{"formula": "Bi6Te6Se2S", "case": "atomically thin sheet", "xc": "PBE", "ΔHf [eV/atom]": -0.3}
{"formula": "monoclinic TiHfSe2Te2", "sg": "Pm, No. 6", "xc": "r2SCAN+rVV10", "remark": "doubtful: it includes the strain energy of another functional's geometry", "ΔHf [eV/atom]": -1.2}
{"formula": "rhombohedral K2ClBr", "sg": "R-3m, No. 166", "xc": "MACE-MPA-0 (machine-learned potential)", "ΔHf [eV/atom]": -2.0}
{"formula": "TiNb5Cr2C4", "sg": "Pm", "xc": "PBEsol", "ΔHf [eV/atom]": -0.5}
{"formula": "orthorhombic NiCoGeSi", "sg": "Pmm2, No. 25", "xc": "PET-OMat-S (machine-learned potential)", "remark": "doubtful: it relaxed to a cell whose proportions differ from the given one's by over 8%", "ΔHf [eV/atom]": -0.3}
{"formula": "orthorhombic CoPI", "sg": "Pca21, No. 29", "xc": "LDA", "remark": "doubtful: it includes the strain energy of another functional's geometry", "ΔHf [eV/atom]": -0.2}
{"formula": "Ti3GeO8", "sg": "Immm", "xc": "PBE", "ΔHf [eV/atom]": -2.7}
{"formula": "Hf4CN2", "sg": "I-4m2", "xc": "PET-OMAD-S (machine-learned potential)", "ΔHf [eV/atom]": -1.4}
{"formula": "monoclinic In6Se3Te2S", "sg": "Cm, No. 8", "case": "atomically thin sheet, 1L nanosheet", "xc": "r2SCAN+D4", "ΔHf [eV/atom]": -0.6}
{"formula": "orthorhombic PbSrSiGeO6", "sg": "Pmmm, No. 47", "xc": "PBE", "remark": "doubtful: it includes the strain energy of another functional's geometry", "ΔHf [eV/atom]": -2.0}
{"formula": "MgCuO2", "sg": "I41/amd", "xc": "SevenNet-0 (machine-learned potential)", "ΔHf [eV/atom]": -1.6}
{"formula": "rhombohedral Pd4NaKO6", "sg": "R3m, No. 160", "xc": "PBE", "ΔHf [eV/atom]": -0.7}
{"formula": "orthorhombic GeSi3", "sg": "Fmm2, No. 42", "xc": "rSCAN", "remark": "doubtful: it includes the strain energy of another functional's geometry", "ΔHf [eV/atom]": 0.1}
{"formula": "hexagonal SnCu3", "sg": "P63/mmc, No. 194", "xc": "r2SCAN", "ΔHf [eV/atom]": 0.0, "experiment": "SnCu3 (phase not stated): formation enthalpy -8 kcal/mol (298 K)"}
{"formula": "monoclinic Nb2PdS6", "sg": "C2/m, No. 12", "xc": "r2SCAN", "remark": "doubtful: it includes the strain energy of another functional's geometry", "ΔHf [eV/atom]": -0.9}
{"formula": "CuSb4AlTe8", "sg": "C2/m", "case": "sheet, 1 layer", "xc": "LDA", "remark": "doubtful: it includes the strain energy of another functional's geometry", "ΔHf [eV/atom]": -0.1}